Computed values

Compound, System, Method, Remark, Result
monoclinic ZrO2(-111) hydroxylated to 4.5 bridged OH groups/nm², "surface O atom (bonded to H and Zr, and to Si of the adsorbate; 0.1 Å above the adsorbate-free surface's top heavy atom) beside intact adsorbed Si2H6, adsorbed at a surface density of 0.75 × 10¹⁴ per cm²", r²SCAN ΔSCF on r²SCAN+rVV10 geometries, "its lab check passed, but had no case like this; a bond of the surface opens", "EB(O 1s) (adsorbate-free surface E_vac = 0, calibrated to one experimental line) 536.62 eV; O 1s relative binding energy (substrate line set to zero) 1.96 eV; O 1s initial-state shift vs. the substrate line 0.80 eV; final-state relaxation term in BE(O 1s) − BE(substrate O 1s) 1.16 eV"
OH-terminated anatase TiO2(001) (4.7 terminal OH nm⁻²), "O atom (in CH3O3S; bonded to S, and to Ti of the surface; one of 2 alike) of the adsorbed product of the step OH* + MeSO3H → O3SMe* + H2O, adsorbed at a surface density of 0.78 × 10¹⁴ per cm²", PBEsol ΔSCF on r²SCAN+rVV10 geometries, "its lab check passed, but had no case like this; the real surface's full reconstruction is left out; the product may have lower forms", "EB(O 1s) (adsorbate-free surface E_vac = 0, calibrated to one experimental line) 537.78 eV; O 1s relative binding energy (substrate line set to zero) 2.10 eV"
clean (001) face of HfO2 in the monoclinic phase, "O atom (in C5HF6O2; bonded to C, and to 2 Hf of the surface) of reacted hexafluoroacetylacetone (enol) (split into C5HF6O2 (on Hf and O) and H (on O)), adsorbed at a surface density of 0.95 × 10¹⁴ per cm²", PBEsol ΔSCF on r²SCAN+rVV10 geometries, "its lab check passed, but had no case like this; the surface is metastable, as it has a lower form; other products may be lower", "EB(O 1s) (adsorbate-free surface E_vac = 0, calibrated to one experimental line) 537.36 eV; O 1s relative binding energy (substrate line set to zero) 1.18 eV"
"hydroxylated wurtzite ZnO(0001), with 5.6 bridging OH per nm²", "surface O atom (bonded to H and Zn, and to Ga of the adsorbate; 0.5 Å above the adsorbate-free surface's top heavy atom) beside the adsorbed product of the step O-GaMe2* + H2O → O-GaMe(OH)* + CH4 (earlier: GaMe3 binds at O-H and loses Me as CH4), coverage 0.92 per nm²", r²SCAN ΔSCF on r²SCAN+rVV10 geometries, "its lab check passed, but had no case like this; the slab has an unscreened polarization field; the slab's own field lowers the top's lines by roughly 0.2 eV against the substrate's; the product may have lower forms", "EB(O 1s) (adsorbate-free surface E_vac = 0, calibrated to one experimental line) 534.91 eV; O 1s relative binding energy (substrate line set to zero) 1.63 eV; O 1s initial-state shift vs. the substrate line 0.47 eV"
"OH/H-terminated Si(100)-(2×1) (one of each per dimer, all OH on the same side of the dimer row)", "O atom (in C3HCoNO4; bonded to N, and to Si of the surface) of reacted Co(CO)3(NO) (turned into C3HCoNO4 (with H from the slab, on Si)), adsorbed at a surface density of 0.85 × 10¹⁴ per cm²", HSE06 ΔSCF on r²SCAN+rVV10 geometries, "its lab check passed, but had no case like this; the surface is metastable, as it has a lower form; other products may be lower; less sure, as electrons probably drifted into a level that the hole pulls down", "EB(O 1s) (adsorbate-free surface E_vac = 0, calibrated to one experimental line) 536.58 eV"
amorphous SiO2 with a surface OH density of 4.1 nm⁻², "O atom (in C2H5OSb; bonded to C and Sb) of the adsorbed product of the step O-H* + O-Sb(OEt)2* → (O)2Sb(OEt)* + EtOH (earlier: Sb(OEt)3 binds at O-H and loses OEt as EtOH), adsorbed at a surface density of 0.69 × 10¹⁴ per cm²", r²SCAN ΔSCF on r²SCAN+rVV10 geometries, "its lab check passed, but had no case like this; one small patch, and a learned potential made the glass; the surface is metastable, as it has a lower form; the product may have lower forms; less sure, as electrons probably drifted into a level that the hole pulls down", "EB(O 1s) (adsorbate-free surface E_vac = 0, calibrated to one experimental line) 537.03 eV; O 1s relative binding energy (substrate line set to zero) -1.17 eV; final-state relaxation term in BE(O 1s) − BE(substrate O 1s) -0.58 eV"
"OH/H-terminated Ge(100)-(2×1) (one of each per dimer, all OH on the same side of the dimer row)", "surface O atom (bonded to C of the adsorbate; accepting an H bond from O; 0.6 Å above the adsorbate-free surface's top heavy atom) beside reacted CO (turned into CHO2 (with OH from the slab, on Ge)), adsorbed at a surface density of 0.78 × 10¹⁴ per cm²", HSE06 ΔSCF on r²SCAN+rVV10 geometries, "other products may be lower; less sure, as electrons probably drifted into a level that the hole pulls down", "EB(O 1s) (adsorbate-free surface E_vac = 0, calibrated to one experimental line) 536.62 eV"
hydroxyl-covered (0001) face of alpha-Al2O3 bearing 15.3 bridged OH groups per square nanometre, "O atom (in C4H10AlO2; bonded to C and Al; one of 2 alike) of the adsorbed product of the step O-AlMe(OiPr)* + H2O2 → O-Al(OMe)(OiPr)* + H2O (earlier: AlMe2(OiPr) monomer binds at O-H and loses Me as CH4), adsorbed at a surface density of 0.73 × 10¹⁴ per cm²", r²SCAN ΔSCF on r²SCAN+rVV10 geometries, "its lab check passed, but had no case like this; the product may have lower forms", "EB(O 1s) (adsorbate-free surface E_vac = 0, calibrated to one experimental line) 535.03 eV; O 1s relative binding energy (substrate line set to zero) 0.79 eV; O 1s initial-state shift vs. the substrate line 0.03 eV; final-state relaxation term in BE(O 1s) − BE(substrate O 1s) 0.76 eV"
hydroxylated cubic bixbyite Y2O3(111) (3.1 bridging OH/nm²), "O atom (in C5HF6O2; bonded to C, and to Y of the surface; one of 2 alike) of reacted hexafluoroacetylacetone (enol) (split into C5HF6O2 (on Y) and H (on O)), adsorbed at a surface density of 0.52 × 10¹⁴ per cm²", r²SCAN ΔSCF on r²SCAN+rVV10 geometries, "its lab check passed, but had no case like this; other products may be lower; less sure, as electrons probably drifted into a level that the hole pulls down", "EB(O 1s) (adsorbate-free surface E_vac = 0, calibrated to one experimental line) 536.23 eV; O 1s relative binding energy (substrate line set to zero) 3.34 eV; final-state relaxation term in BE(O 1s) − BE(substrate O 1s) 0.81 eV"
clean GaN(10-10) slab, "O atom (bonded to C, and to Ga of the surface; one of 2 alike) of intact adsorbed CO2, adsorbed at a surface density of 1.01 × 10¹⁴ per cm²", PBEsol ΔSCF on r²SCAN+rVV10 geometries, "its lab check passed, but had no case like this", "EB(O 1s) (adsorbate-free surface E_vac = 0, calibrated to one experimental line) 536.62 eV"
"clean In2O3(111) (bixbyite, space group Ia-3)", "surface O atom (bonded to 3 In, and to B of the adsorbate; 0.2 Å above the adsorbate-free surface's top heavy atom) beside reacted BCl3 (split into BCl2 (on O) and Cl (on In)), adsorbed at a surface density of 0.56 × 10¹⁴ per cm²", HSE06 ΔSCF on r²SCAN+rVV10 geometries, "its lab check passed, but had no case like this; other products may be lower", "EB(O 1s) (adsorbate-free surface E_vac = 0, calibrated to one experimental line) 536.72 eV; O 1s relative binding energy (substrate line set to zero) 1.82 eV"